DFT results

band alignment in G0W0 (on r²SCAN's bands) gives a (10-12) slab of ZnGaIO6 (P321) (remark: a learned potential puts a cut that couldn't be used 0.22 J/m² lower) an ionisation energy by G0W0 of 9.53 eV and an electron affinity by G0W0 at the most stable face of 5.52 eV. DFT (r2SCAN) gives Y5Ru2Sb (I4/mcm) a density of 6.34 g/cm³, an energy above competing phases of 31 meV/atom, a cohesive energy of 5.04 eV/atom and a states at Fermi level of 0.82 per eV per atom. DFT (r2SCAN) predicts that a (01-12) slab of PdGe64 (R-3m) has a surface energy of 1.1 J/m². DFT (r2SCAN) predicts that WSi2N4 (P63/mmc) has a density of 6.71 g/cm³, an energy above competing phases of -74 meV/atom and a cohesive energy of 6.32 eV/atom. DFT (r2SCAN) gives the Cu_i defect in MgHgS2 (I-42d) a volume that one added Cu atom takes up of 22.9 Å³ and a change of the cell's net moment with one Cu atom added of 0.00 μB. r²SCAN+rVV10 gives MgIn8 (Immm) a shear modulus of 5 GPa and a Young's modulus of 14 GPa. DFT (r2SCAN) gives the (02-21) surface of SnGe2 (P-3m1) a work function of 4.2 eV. DFT (r2SCAN) predicts that KNb3O8 (Cmmm) has a magnetic moment of 0.0 μB per atom. HSE06+D3 predicts that SiC (silicon carbide) (P63mc) has a formation energy of -0.4 eV per atom. In the lab, SiC (cubic, beta, F-43m) shows a formation enthalpy of -65.3 kJ/mol (298.15 K). r²SCAN+rVV10 gives a (0001) slab of niobium indium carbide MAX phase a surface energy of 2.2 J/m². DFT (r2SCAN) predicts that the (11-23) surface of Ba3Ta2O8 (R-3m) has a surface energy of 0.6 J/m². r²SCAN+rVV10 predicts that Sr16AgAu28 (P2/m) has a density of 10.25 g/cm³, an energy above competing phases of 30 meV/atom, a cohesive energy of 3.85 eV/atom and a states at Fermi level of 0.32 per eV per atom.